Calculations on tetragonal TiZr₂MgC (P4/mmm, no. 123) with r2SCAN yield a relative change in magnetic moment per unit volumetric strain, (dM/M)/(dV/V) of 5.46 and a bulk modulus of 126 GPa.
Calculations on tetragonal Zn₅Au₄Ti (P4/mmm, no. 123) with r2SCAN yield a relative change in magnetic moment per unit volumetric strain, (dM/M)/(dV/V) of 1.12 and a bulk modulus of 130 GPa.
With r2SCAN, we obtain for orthorhombic IrNi₃ (Pmmn, no. 59) a relative change in magnetic moment per unit volumetric strain, (dM/M)/(dV/V) of 0.91 and a bulk modulus of 245 GPa.
With r2SCAN, we obtain for Ba2Sr5Ca2 (C2/m) a relative change in magnetic moment per unit volumetric strain, (dM/M)/(dV/V) of 0.44 and a bulk modulus of 11.0 GPa.